Simulation summary

LDA run on Ba1 O6 Pb1 Ru2 (#121) (remark: doubtful) finished: mean atomic volume = 12.2 A^3/atom
rigid-ion Morse (force field) run on Mg1 O4 Zn3 (#9) finished: mean atomic volume = 11.7 A^3/atom